{"formula": "Mg4RhAu2Ag", "sg": "R-3m", "case": "(11-20) surface, 11.3 Å film", "xc": "GGA-PBEsol", "electronic DOS in a window of about ±0.2 eV centered on the Fermi energy [states/eV per atom]": 0.382}
{"formula": "Zr3S3Se2Te", "sg": "P3m1, trigonal", "xc": "HSE06+D3(BJ)", "bulk modulus B [GPa]": 43}
{"formula": "ZrCuGa", "sg": "F-43m, cubic", "case": "(110) facet, film 12.5 angstroms in thickness", "xc": "MS-B86bl", "vacuum work function [eV]": 3.74}
{"formula": "CaNiCN", "sg": "P4/nmm", "case": "(100) surface, 5.1 Å film", "xc": "TM", "vacuum work function [eV]": 3.09}
{"formula": "V5Se4", "sg": "I4/m, tetragonal", "case": "Cd dopant on a vanadium site (7-fold site), 1/15 substitution", "xc": "GGA-PBEsol", "substitutional energy [eV]": 2.70}
{"formula": "Ti4InN2S", "sg": "P-6m2", "xc": "LDA", "electronic DOS in a window of about ±0.4 eV centered on the Fermi energy [states/eV per atom]": 0.501}
{"formula": "SrBe2PAs", "sg": "I4mm, tetragonal", "xc": "r²SCAN", "heat of formation [eV per atom]": -0.78}
{"formula": "TlInZrBr6", "sg": "R3, rhombohedral", "xc": "r²SCAN+rVV10", "average electron effective mass [m_0]": 1.84}